DFT results

Sn3Ge3Si6N16 in P1 | DFT (r2SCAN) | calculated smallest direct gap 3.171 eV
ScLuO3 in P3m1, no. 156, lattice fixed to that of AlLuO3 | DFT-PBEsol (remark: doubtful) | calculated smallest direct gap 4.383 eV